Computed values

- β-NaS, (11-20) slab, slab thickness = 11.1 Å: DFT-PBE VBM depth below vacuum 3.91 eV
- ThSb2 in P4/nmm, (100) slab, slab thickness = 4.4 Å: rev-vdW-DF2 WF 5.08 eV
- CdHgSeTe in R3m, (11-20) slab, slab thickness = 4.5 Å: DFT-HSE06 calculated band-gap energy 2.25 eV
- Ti2ZrCN2 in P3m1: DFT-PBEsol electronic density of states near the Fermi level (within about 0.2 eV) 0.370 states/eV per atom